PET-OMAD-S (machine-learned potential) gives TaMoAs2 (space group Imm2) a lowest optical phonon at the zone centre (negative if imaginary) of 122.9 cm⁻¹.
HSE06 gives NiAu4In (space group P4/mmm) a lowest optical phonon at the zone centre (negative if imaginary) of 41.56 cm⁻¹.
r2SCAN predicts that AuGaSe2 (space group P42/m) ((110) in-plane biaxial strain of +1%) has a lowest optical phonon at the zone centre (negative if imaginary) of 43.48 cm⁻¹.
PBEsol+U gives AgCuGa2O4 (space group P-6m2) (at 3 GPa) a lowest optical phonon at the zone centre (negative if imaginary) of 36.75 cm⁻¹.
HSE06 predicts that Be3ZnSeTe3 (space group Pm) ((100) biaxial strain, ε∥ = +2%, ε⊥ = 0) has a lowest optical phonon at the zone centre (negative if imaginary) of 59.60 cm⁻¹.
r2SCAN predicts that TiMn2Ga (space group Fm-3m) ((001) in-plane biaxial strain of +2.4%) (remark: doubtful) has a lowest optical phonon at the zone centre (negative if imaginary) of 167.5 cm⁻¹.
BLYP predicts that TaAl2 (space group Cmmm) has a lowest optical phonon at the zone centre (negative if imaginary) of 102.9 cm⁻¹.
PBEsol gives ordered Cd0.4Zn0.6O (space group Imm2) a lowest optical phonon at the zone centre (negative if imaginary) of 49.12 cm⁻¹, a mean lattice thermal conductivity at 300 K of 11.32 W/(m K) and a mean lattice thermal conductivity at 300 K with a single isotope of each element of 11.83 W/(m K).
PBEsol predicts that Tl3In2Cl2Br3 (space group Cm) has a lowest optical phonon at the zone centre (negative if imaginary) of 26.29 cm⁻¹.
PBEsol predicts that thortveitite (Sc2Si2O7) (space group C2/m) ((001) in-plane biaxial strain of -1.2%) has a lowest optical phonon at the zone centre (negative if imaginary) of 138.2 cm⁻¹, a mean electronic relative permittivity of 3.595 and a long-wavelength refractive index (mean over directions) of 1.896. Experiment gives unstrained Sc2Si2O7 (thortveitite, C2/m) a refractive index of 1.793 (single crystal, at 589 nm, middle principal value).
PBEsol predicts that Cd5Cu (space group P4/mmm) has a lowest optical phonon at the zone centre (negative if imaginary) of 28.31 cm⁻¹.
r2SCAN predicts that ordered AlAs0.8Sb0.2 (space group I-4m2) has a lowest optical phonon at the zone centre (negative if imaginary) of 64.63 cm⁻¹.